formula, case, theory, remark, result
Si(110) surface with each topmost Si atom bonded to one F atom, "etch step (*Si)SiF3 → *SiF + SiF2(g) (SiF2 leaving; once the site has reacted with 2 F2), lateral cell size: 1.25 nm²", transition-state theory on HSE06-D3(BJ)//r2SCAN+rVV10, r2SCAN+rVV10 missed its lab check on barriers, log10 of the rate constant of crossing the barrier in s⁻¹ (25 °C) -13.3; log10 of the rate constant of crossing the barrier in s⁻¹ (250 °C) -2.0; log10 of the rate constant of crossing the barrier in s⁻¹ (600 °C) 4.1
α-cristobalite SiO2(101) terminated by 4.9 non-geminal single silanol groups per nm², "reaction O-Mo(NtBu)2(NMe2)* + H2S → O-Mo(NtBu)2(SH)* + HNMe2 (co-reactant's ligand exchange; following O-H* + Mo(NtBu)2(NMe2)2 → O-Mo(NtBu)2(NMe2)* + HNMe2; the grafted Mo is bonded to one O of the surface), 1.63 nm² simulation cell", transition-state theory on r2SCAN+rVV10, this method missed its lab check on barriers; the products lie above the transition state, "log10 of the rate constant of crossing the barrier in s⁻¹ (from an intermediate, 300 °C) 6.8; log10 of the rate constant of crossing the barrier in s⁻¹ (from an intermediate, 400 °C) 7.5"
silicon (110) passivated with hydrogen except at the sites involved, "reaction Si2H5* + H* → SiH2* + SiH4(g) (elimination from an adsorbed fragment; the group's SiH3 leaves with the other site's H, and its Si atom bonds to that site) at two bonded surface atoms (Ge-Si2H5 and Ge-H), computational cell spanning 1.25 nm^2", transition-state theory on HSE06-D3(BJ)//r2SCAN+rVV10, not checked against measurements; a lower path may exist, log10 of the rate constant of crossing the barrier in s⁻¹ (400 °C) -5.3; log10 of the rate constant of crossing the barrier in s⁻¹ (600 °C) -0.9; log10 of the rate constant of crossing the barrier in s⁻¹ (800 °C) 1.9; log10 of the rate constant of crossing the barrier in s⁻¹ (1000 °C) 3.8